Calculated properties

Formula	Symmetry	Functional	Remark	ω_max(Γ) [cm⁻¹]
TiNi₂Al₅	Cm	SevenNet-l3i5 (machine-learned potential)	without LO-TO splitting	386
BaPdLiGa	R3m	GGA-PBEsol	without LO-TO splitting	371
LiNbRuSi	F4̄3m	GAM	without LO-TO splitting	539
Rh6PtCu	C2/m	GGA-PBEsol	without LO-TO splitting	247